DFT results

| Crystal | Symmetry | Case | Theory | Volume [Å3/atom] |
|---|---|---|---|---|
| CoSnCl5F | No. 1 | P = 0.5 GPa | HSE06 | 22 |
| SnGeSe4 | Cmmm | - | r2SCAN | 26 |